| formula | space group | theory | result |
|---|---|---|---|
| IrPtRuV | Pmmm, orthorhombic | r²SCAN | elastic tensor component C11 499 GPa; elastic tensor component C12 237 GPa; elastic tensor component C13 218 GPa; elastic tensor component C22 521 GPa; elastic tensor component C23 189 GPa; elastic tensor component C33 522 GPa |
| Au₈Ga₂Zn | P1̄, triclinic | r²SCAN | elastic tensor component C45 -3.9 GPa; elastic tensor component C46 -5.9 GPa; elastic tensor component C56 -1.6 GPa |
| Ba6Ga5O | R-3c | r²SCAN | elastic tensor component C11 55.1 GPa; elastic tensor component C12 22.0 GPa; elastic tensor component C13 19.3 GPa; elastic tensor component C33 60.2 GPa; elastic tensor component C44 20.1 GPa; elastic tensor component C14 2.6 GPa |
| Co₂PdS₄ | Fd3̄m, cubic | r²SCAN | elastic tensor component C11 150 GPa; elastic tensor component C12 119 GPa; elastic tensor component C44 43.2 GPa |
| Ga₃Rh₄Sc | R3̄m, rhombohedral | r²SCAN | elastic tensor component C11 304 GPa; elastic tensor component C12 145 GPa; elastic tensor component C13 132 GPa; elastic tensor component C33 329 GPa; elastic tensor component C44 76.2 GPa; elastic tensor component C14 -3.6 GPa |
| YVSbO6 | Cc | r2SCAN+U | elastic tensor component C11 300 GPa; elastic tensor component C12 134 GPa; elastic tensor component C13 105 GPa; elastic tensor component C22 306 GPa; elastic tensor component C23 105 GPa; elastic tensor component C33 189 GPa |
| BiHf₂SbSc₂ | I4mm, tetragonal | r²SCAN | elastic tensor component C11 123 GPa; elastic tensor component C12 74.3 GPa; elastic tensor component C13 61.9 GPa; elastic tensor component C33 165 GPa; elastic tensor component C44 40.9 GPa; elastic tensor component C66 66.3 GPa |
| GePt₅Sc | P4/mmm, tetragonal | r²SCAN | elastic tensor component C11 306 GPa; elastic tensor component C12 179 GPa; elastic tensor component C13 155 GPa; elastic tensor component C33 302 GPa; elastic tensor component C44 86.8 GPa; elastic tensor component C66 124 GPa |
| NbV2W | Fm-3m | r²SCAN | elastic tensor component C11 318 GPa; elastic tensor component C12 168 GPa; elastic tensor component C44 16.7 GPa |
| Ru2In2Ga | P4/mbm | r²SCAN | elastic tensor component C11 224 GPa; elastic tensor component C12 141 GPa; elastic tensor component C13 107 GPa; elastic tensor component C33 213 GPa; elastic tensor component C44 70.7 GPa; elastic tensor component C66 76.1 GPa |
| In₃Ni₅ | Cmmm, orthorhombic | r²SCAN | elastic tensor component C44 39.7 GPa; elastic tensor component C55 63.1 GPa; elastic tensor component C66 85.8 GPa |
| Ca8MgAu2 | C2/m | r²SCAN | elastic tensor component C11 46.6 GPa; elastic tensor component C12 16.0 GPa; elastic tensor component C13 18.9 GPa; elastic tensor component C22 48.3 GPa; elastic tensor component C23 14.6 GPa; elastic tensor component C33 44.6 GPa |